DFT results

At the r²SCAN+rVV10 level, Ta2PtSe6 (space group Cc) shows a volume of 23.1 A^3/atom. According to r²SCAN+U, the (101) surface of Ni(BF4)F (space group I-4) has an E_surf of 0.30 J m-2. According to r2SCAN, GaGeAsO6 (space group No. 102) has an E_f of -1.69 eV/atom. At the r2SCAN level, In8Rh15La16C (space group No. 44) shows a magnetization M of 0.00 μ_B/atom. At the r2SCAN level, a (010)-oriented surface of Ga2Cs2TeSe3 (space group No. 1) shows an E_surf of 0.10 J m-2. At the r²SCAN+rVV10 level, VTiTe2 (space group No. 164) shows a calculated density of 6.38 g/cm³, an energy above the lowest-energy combination of other phases of 43 meV/atom and a cohesive energy E_c of 4.40 eV/atom. According to PBEsol, Al8ZnPt3IrNi6Nb (space group No. 44) has an E_f of -0.68 eV/atom. At the r²SCAN+rVV10 level, AlIn7As8 (space group No. 5) shows a bulk modulus B_0 of 62 GPa. At the r²SCAN+rVV10 level, Cs2H (space group No. 164) shows a calculated density of 2.82 g/cm³, a cohesive energy E_c of 1.42 eV/atom and a total density of states (TDOS) at E_F of 0.436 per eV per atom. At the r2SCAN level, a (110)-oriented surface of CaNaSbO4 (space group No. 60) shows a valence band maximum below the vacuum level of 5.01 eV. At the r2SCAN level, Ba4SrAu2O8 (space group I4/mmm) shows an E_f of -2.10 eV/atom. At the r²SCAN+U+rVV10 level, nickel orthogermanate (space group No. 227) shows a calculated density of 6.08 g/cm³ and an energy above the lowest-energy combination of other phases of -43 meV/atom.